With r2SCAN+D4, we obtain for WTe2 in Pnma a net magnetic moment μ of 0.00 Bohr magnetons per atom.